Computed values

formula; symmetry; case; method; result
VAu3; P4/mmm; using the NbAu3 cell parameters; LDA; "N(E) within ~0.2 eV of EF 0.889 states/eV per atom; Fermi velocity averaged over the Fermi surface 3.852 10⁵ m/s"
In3Al2PAs4; R3m; -; DD-r2SCANH; theoretical lowest direct band-gap energy E_dir 1.395 eV